Computed values

At the vdW-DF-cx level, ordered Ta2Se0.5S0.5 in No. 74 (remark: doubtful: it includes the strain energy of another functional's geometry) shows an energy of mixing from Ta2Se and Ta2S in the P4/nmm structure of 8.327 meV/atom.